Calculated properties

Task: estimate the transition-state theory on ωB97M-V//r²SCAN+rVV10 result for the reaction [C4H8O]H* + HfCl4 → [C4H8O]HfCl3* + HCl at a full inhibitor layer of butanal (bound by butanal + H* → C4H9O*; 3.0 per nm²), less one molecule per cell, on hydroxylated m-ZrO$_2$($\bar{1}$11), bridging OH coverage 4.5 nm⁻² (at a gas pressure of 10 Pa, in a 1.33 nm² simulation cell) (remark: not checked against measurements; an unconfirmed saddle; with estimated vibrations).
Answer: log10 of the net rate per site in s⁻¹, ignoring competing reactions (150 °C) -16.7, log10 of the net rate per site in s⁻¹, ignoring competing reactions (250 °C) -11.0 and log10 of the net rate per site in s⁻¹, ignoring competing reactions (350 °C) -7.1

Q: What does r²SCAN give for a Ga atom (bonded to 4 O; 2.95 Å from the defect) at an O vacancy holding one H (charge +1; as H on metal; the missing O was bonded to 1 In, 2 Ga and 1 Zn; nearest metals Ga at 1.9 Å, Ga at 2.2 Å, In at 2.3 Å, Zn at 2.5 Å and Ga at 3.0 Å) in amorphous InGaZnO4 of low density (4.75 g/cm³) (remark: not checked against measurements; a learned potential made the glass; without the cell's charged background, about 0.2 eV higher per unit of positive charge; with the core hole its sign may differ)?
A: The initial-state Ga 1s binding-energy shift (relative to its element's mean in the defect-free film) is -0.35 eV and the initial-state Ga 1s binding-energy shift (relative to the same atom without the defect) is -0.01 eV.